* HfCrRbF$_7$ (space group Amm2): r2SCAN+U density 4.88 g/cm³, energy above competing phases 51 meV/atom
* GeO$_2$ (space group I$\bar{4}$m2): DFT (PBE) density 2.24 g/cm³, energy above competing phases 43 meV/atom, cohesive energy 4.88 eV/atom; vs experiment: GeO2 (tetragonal, P42/mnm): density 6.24 g/cm³, cohesive energy 4.9919 eV per atom (0 K)
* MoCrCs$_2$S$_4$ (space group C2): r2SCAN meta-GGA density 3.60 g/cm³, cohesive energy 3.87 eV/atom
* Cr$_4$Li$_3$F$_{12}$ (space group R$\bar{3}$): r2SCAN+U density 3.39 g/cm³, energy above competing phases 50 meV/atom